Task: estimate the rev-vdW-DF2 result for the reaction SiF2N(CH3)2* → SiFN(CH3)2* + F* on Si-terminated NbSi2(10-12) (remark: not checked against measurements).
Answer: reaction energy (each species adsorbed separately) 0.45 eV

Q: What does CCSD(T)//ωB97X-D3(BJ) give for the reaction GeHFCl(g) + e⁻ → GeHF⁺(g) + Cl⁻(g) + e⁻ (remark: not checked against measurements)?
A: The thermochemical threshold energy at 0 K is 8.79 eV.

Task: estimate the transition-state theory on optB88-vdW//r²SCAN+rVV10 result for HfCl4 adsorbed on a full inhibitor layer of aniline (bound by aniline + OH* → C6H6N* + H2O; 4.3 per nm²) on amorphous InGaZnO₄ film surface with an areal OH density of 6.9/nm² (1.16 nm² cell, gas at 10 Pa) (remark: not checked against measurements; one patch of a glass that a learned potential made; the slab has a lower form; with estimated vibrations).
Answer: log10 of the equilibrium fractional coverage by the intact molecule, ignoring reactions (250 °C) -7.0

Q: What does PBE0-D3(BJ)//ωB97X-D3(BJ) give for the gas-phase dissociation GeH2(NMe3) → GeH(NMe3) + H (remark: not checked against measurements)?
A: The bond dissociation energy at 0 K is 2.89 eV.

Task: estimate the HSE06 on r²SCAN geometries result for an additional K atom in organosilicate glass (SiCOH) containing one CH3 group for every three Si (charge +1, Fermi level at mid-gap, mean over cells' lowest sites) (remark: not checked against measurements; the glass is a bond-switching model).
Answer: solution energy (against a free K atom) -2.84 eV

Q: What does B2GP-PLYP-D3(BJ)//ωB97X-D3(BJ) give for the gas-phase dissociative ionization e⁻ + Ir(thd) → Ir⁺ + thd + 2 e⁻ (thd: 2,2,6,6-tetramethyl-3,5-heptanedionato) (remark: not checked against measurements; includes a large, rough spin-orbit shift; a ground state's spin is unsure)?
A: The thermochemical threshold energy at 0 K is 12.31 eV.

Task: estimate the r²SCAN+rVV10//rev-vdW-DF2 result for the reaction Rh(acac)3* + H* → Rh(acac)2* + Hacac* on Si-terminated MnP-type RhSi(011) (axes b < a < c) (Hacac: acetylacetone (enol), acac: acetylacetonate) (remark: the same calculation in rev-vdW-DF2 missed its lab check; the path may rise further; only an estimate, as no saddle converged).
Answer: activation barrier from the separately adsorbed reactants 0.95 eV

Task: estimate the r²SCAN+rVV10 result for a shorted KNbO₃-based FeCAP (P4mm phase, (001) orientation) with Al(001) electrodes (16 cation planes thick, ending in NbO2 below and KO above, fcc Al strained to fit the film, abrupt single-domain model, polarized toward the top interface, planes counted from the interface that the polarization points away from) (remark: not checked against measurements; an electrode reconstructed).
Answer: mean cation Bader charge in cation plane 1 2.42 e, mean cation Bader charge in cation plane 2 0.83 e, mean cation Bader charge in cation plane 3 2.79 e, mean cation Bader charge in cation plane 4 0.83 e, mean cation Bader charge in cation plane 5 2.82 e and mean cation Bader charge in cation plane 6 0.83 e